Calculated properties

Crystal	Symmetry	Case	Method	Remark	Near-Fermi-level density of states (DOS, window half-width ≈ 0.4 eV) [states/eV per atom]
B2 PdCu	Pm-3m	Hf substituting for Cu, 6.25% Hf	vdW-DF3-opt1	doubtful: the average over energy may be far from the value at the Fermi level itself, and can even change the other way	0.502